Simulation summary

[r2SCAN+rVV10] ordered Sn₀.₅Ge₀.₅Se₀.₅S₀.₅ (021) [Pmn2₁]: γ_surf = 0.36 J m-2
[DFT (r2SCAN)] TaCdBa₂O₆ (331) [Fm3̄m]: γ_surf = 0.90 J m-2
[DFT (r2SCAN)] ReBr₃ (011̄2) [R3̄m]: γ_surf = 0.02 J m-2
[r2SCAN+rVV10] ordered In₀.₅Ga₀.₅Se (0001) [P6₃mc]: γ_surf = 0.13 J m-2
[r2SCAN+rVV10] MoTeSe (112̄0) [P6₃mc]: γ_surf = 1.09 J m-2
[DFT (r2SCAN)] Al₂IrRe₂ (001) [I4/mmm]: γ_surf = 2.93 J m-2
[r2SCAN+rVV10] Ag₂Te₁₇ (311̄) [C2]: γ_surf = 0.29 J m-2
[r2SCAN+rVV10] Mg6Be24Se25S5 [Pm], (001) surface: γ_surf = 0.63 J m-2
[r2SCAN+rVV10] MgSi5P2 [P-4m2], (001) surface: γ_surf = 1.27 J m-2
[r2SCAN+rVV10] SrGd2ThAs4 [P2/c], (10-1) surface: γ_surf = 0.82 J m-2
[DFT (r2SCAN)] OsRuReB₆ (131) [Amm2]: γ_surf = 3.04 J m-2
[DFT (r2SCAN)] BiRa₂O₄ (101) [I4/mmm]: γ_surf = 0.50 J m-2
[DFT (r2SCAN)] AlZn₆Cu₆ (110) [I4/mmm]: γ_surf = 1.30 J m-2
[DFT (r2SCAN)] CaLaAgSeS2 [R3m], (11-20) surface: γ_surf = 0.66 J m-2
[DFT (r2SCAN)] ordered K₀.₅Li₀.₅O (112̄2) [P6₃/mmc]: γ_surf = 0.30 J m-2
[DFT (r2SCAN)] Mg2SnN [P63/mmc], (0001) surface: γ_surf = 0.77 J m-2